Calculated properties

Within PET-OMAD-S (machine-learned potential), AsO₅Ta (space group P4/nmm) (uniaxial strain ε = -1.2% along [110]) is found to have an energy relative to the unstrained cell of 0.870 meV/atom and a uniaxial stress, positive in tension of -1.762 GPa.

ordered Zn₀.₅Cd₀.₅Se (space group P3m1) (3/3 superlattice) was studied in Stillinger-Weber (force field), where its volume equals 25.1 Å³ per atom.